DFT results

W(110) at a terrace loading of 0.9 F/nm², etch step *WOF + *F → WOF2(g) (the W is an adatom, and takes F from the terrace), 1.13 nm² surface cell / rev-vdW-DF2//r2SCAN+rVV10 (remark: not checked against measurements; a structure isn't fully relaxed; its electronic state is in doubt; the open-shell product is less sure) / ΔEr for forming the separated products 4.93 eV / energy change on desorption of the gaseous product 4.11 eV / negative of the adsorption energy of the gaseous product in its most stable adsorbed form found 4.60 eV
NH2/NH-terminated amorphous Si3N4 (4.3 NH2/nm², 4.3 NH/nm²), reaction Si(nBu)(OH)3 → C4H11O3Si* + H* (by O-H scission, opening one of the surface's Si-N bonds; Si(nBu)(OH)3 = butyltrihydroxysilane), 1.16 nm² supercell / ωB97M-V//r2SCAN+rVV10 (remark: not checked against measurements; its edge-sharing tetrahedra may be unusually reactive; one patch of a glass that a learned potential made; the slab has a lower form) / reaction energy from the separated reactants to the adsorbed products, with the surface annealed -2.06 eV
a-SiO2 with an OH site density of 4.1 sites/nm², reaction O-H* + HfCl4 → O-HfCl3* + HCl at a full inhibitor layer of butyltrihydroxysilane (bound by Si(nBu)(OH)3 + H* → SiC4H11O2* + H2O; 2.8 per nm²), less one molecule per cell,, 1.45 nm² supercell / HSE06-D3(BJ)//r2SCAN+rVV10 (remark: not checked against measurements; one patch of a glass that a learned potential made; the slab has a lower form) / E(adsorbed products) − E(separated reactants) -1.59 eV / reaction energy from the separated reactants to the separated products -1.18 eV
the reaction CH3CHCH2* → CH3CHCH* + H* on Al-terminated Al3Ti(110) / optB88-vdW//rev-vdW-DF2 (remark: not checked against measurements) / energy change of the surface reaction, each species adsorbed on its own 0.11 eV
the reaction cyclo[C(CH2CH3)CH2CH2CH2CH2CH2]* → cyclo[C(CH2CH3)CH2CH2CH2CH2CH]* + H* on Mo(321) / RPBE//rev-vdW-DF2 (remark: not checked against measurements) / energy change of the surface reaction, each species adsorbed on its own -0.59 eV
loss of one H atom from adsorbed SiH2CH3 to the surface, forming SiHCH3* and H*, on Si-terminated Mo3Si(110) / optB88-vdW//rev-vdW-DF2 (remark: not checked against measurements) / energy change of the surface reaction, each species adsorbed on its own 0.13 eV
reaction Co(Me-amd)2* + H* → Co(Me-amd)* + HMe-amd* on Al/Co-terminated CoAl(110), HMe-amd: N,N'-dimethylacetamidine, Me-amd: N,N'-dimethylacetamidinate / rev-vdW-DF2 (remark: this method puts whole depositions too far uphill) / energy change of the surface reaction, each species adsorbed on its own 0.52 eV
a-Al2O3 with an OH site density of 7.2 sites/nm², reaction O-H* + Mo(MeCp)(CO)2(NO) → O-Mo(CO)2(NO)* + MeCpH (Mo(MeCp)(CO)2(NO) = dicarbonyl(methylcyclopentadienyl)(nitrosyl)molybdenum) at a full inhibitor layer of (dimethylamino)trimethylsilane (bound by SiMe3(NMe2) + H* → SiC3H9* + C2H7N; 2.7 per nm²), 1.11 nm² supercell / r2SCAN+rVV10 (remark: not checked against measurements; one patch of a glass that a learned potential made; the slab has a lower form) / E(adsorbed products) − E(separated reactants) 1.68 eV / reaction energy from the separated reactants to the separated products 1.14 eV